TiC(100) (Fm-3m) on CaMg2As2(0001) (P-3m1) was studied in r2SCAN+rVV10 with HSE06 band edges (remark: this method failed a lab check: a barrier's change between two metals on one substrate), where its barrier height Φ_Bn equals 0.371 eV and its barrier height Φ_Bp equals 1.47 eV.
SrRuO3(010) (Pnma) grown on NdOBr(001) (P4/nmm) was studied in r2SCAN+rVV10, where its shortest interatomic distance across the interface equals 2.67 Å and its dipole potential step across the interface equals 1.37 eV.